According to PBEsol, In2GaBP4 [Pmm2] has a V/N of 20.0 Å3/atom.
According to PET-OMAD-S (machine-learned potential), a neutral Pd vacancy (V$_{Pd}$) (9-fold site) in SrPd$_{3}$Si [P4/nmm] (supercell size: 40 atoms, reference: pure elements) has an E$_{form}$ of 1.25 eV.